reaction cymene* → cyclo[C(CH(CH2)(CH3))CHCHC(CH3)CHCH]* + H* on Ru(10-15), cymene: p-cymene | optB88-vdW//rev-vdW-DF2 (remark: the same calculation in rev-vdW-DF2 missed its lab check) | activation barrier from the adsorbed reactant 0.47 eV | energy of the transition state relative to the gas-phase reactant -2.29 eV
MoOF3* → MoOF2* + F* on Mo(321) | RPBE//rev-vdW-DF2 (remark: the top lies below the separated reactants or products) | activation barrier from the adsorbed reactant -0.08 eV